formula	case	functional	remark	result
lone Zr ad-atom on Pd(111)	-	PBEsol	the same calculation in r2SCAN+rVV10 missed its lab check on barriers	adatom migration barrier for hopping in the most favorable direction 0.139 eV
Sb(N(CH3)2)3 + O → Sb(CH3NCH2)(N(CH3)2)2 + OH in the gas phase	-	transition-state theory with Eckart tunneling on PBE0-D3(BJ)//ωB97X-D3(BJ)	in ωB97M-V at 300 °C it's limited by collisions, so only an upper bound; overstated, as the saddle lies below the reactants; the pair may be trapped as a complex	log10(k∞/cm³ molecule⁻¹ s⁻¹) at 100 °C -9.2; log10(k∞/cm³ molecule⁻¹ s⁻¹) at 200 °C -9.2; log10(k∞/cm³ molecule⁻¹ s⁻¹) at 300 °C -9.2; log10(k∞/cm³ molecule⁻¹ s⁻¹) at 400 °C -9.1
C on O's site with added H near the interface of amorphous Al2O3 on amorphous InGaZnO4	1.2 Å into the amorphous InGaZnO4 from interface 1	r2SCAN	one site in one model; one charge is only metastable; the glass itself may hold the carrier; the passivant doesn't stay bonded at the defect; includes a wider rearrangement of the stack; an unsure charge correction; its depth differs with its charge; the same calculation in HSE06 missed its lab check	defect level (+7/+6) above EV of a-InGaZnO4 2.35 eV; defect level (+6/+5) above EV of a-InGaZnO4 -0.04 eV
α-AlF3(01-12) at the hexacoordinated surface site	ligand transfer F* + HI → I* + HF, which hands I to a top Al atom (originally bonded to 6 F), 1.92 nm² surface cell	ωB97M-V//r2SCAN+rVV10	r2SCAN+rVV10 missed its lab check on barriers; a higher saddle may lie on the way; the barrier may be largely the molecule's release from another site	Ea from the adsorbed state 1.07 eV; ETS relative to the separated reactants 0.27 eV; reverse activation energy from the adsorbed products 1.29 eV; Ea,overall (largest rise from any state to a later one, incl. desorption) 1.47 eV